Calculated properties

- Ba2BiCaN (space group No. 123): rSCAN (remark: doubtful: it includes the strain energy of another functional's geometry) mixing energy relative to Ba3NBi and Ca3NBi in the Pm-3m structure 64.04 meV/atom
- BaCa2NBi (space group P4/mmm): GGA-PBEsol (remark: doubtful: the cell and its end members may not have kept one structure) mixing energy relative to Ba3NBi and Ca3NBi in the Pm-3m structure 86.27 meV/atom